First-principles data

A surface Zn atom (bonded to 3 O, and to N of the adsorbate; 1.2 Å below the adsorbate-free surface's top heavy atom; one of 2 alike) beside the adsorbed product of the step O-H* + Hf(NMe2)4 → O-Hf(NMe2)3* + HNMe2 on hydroxylated wz-ZnO(0001) (5.6 μ-OH nm⁻²) (surface coverage 0.92 nm⁻²) was studied in PBEsol ΔSCF on r2SCAN+rVV10 geometries (remark: its lab check passed, but had no case like this; the slab has an unscreened polarization field; the slab's own field lowers the top's lines by roughly 0.2 eV against the substrate's; its calibration, in a metal, may not carry over; the product may have lower forms), where its EB(Zn 2p3/2) (adsorbate-free surface E_vac = 0, calibrated to one experimental line) equals 1024.12 eV.